HSE gives Ti2Te3Se3O16 (R-3) an energy of formation of -1.41 eV/atom.
r²SCAN predicts that Ta3Ga (Pm-3n, #223) (wavelength: 633, thickness: 10) has a chroma C* of 4, a share of sunlight that a flat surface absorbs of 39 %, a share of daylight that a film 10 nm thick passes of 16 % and a width of the hyperbolic range of photon energy of 0.00 eV.